Pb on the In site (Pb_In) (site 3 of 5) in Ga₂In₅P₇ (P1) (1 out of 10) was studied in r2SCAN, where its substitution energy E_sub equals 1.75 eV.
Within r2SCAN, PtCo₃Nb₄Ge₄ (Pm) is found to have a formation energy from the elements of -0.48 eV/atom.
S substituting for Se (4-fold site) in CaCr2Se4 (P2/m) (1 in 16) was studied in TASK, where its cell spin magnetic moment equals 24 μB and its largest on-site spin moment equals 3.183 μB.
AuYCaGe (F4̄3m) was studied in HSE06, where its computed E_gap equals 0.00 eV.